Computed values

When CuGaSnSe4 in I-4 is calculated with at 0 K, r²SCAN, the largest clamped Pockels coefficient r is 7.08 pm/V, the largest clamped n³r over the permittivity along the field is 16.96 pm/V and the clamped n³r in the best direction is 192.8 pm/V. When KTaWO6 in Ima2 is calculated with at 0 K, r²SCAN+rVV10, the largest clamped Pockels coefficient r is 28.69 pm/V, the largest clamped n³r is 228.8 pm/V and the clamped n³r over the permittivity along the field in the best direction is 5.76 pm/V.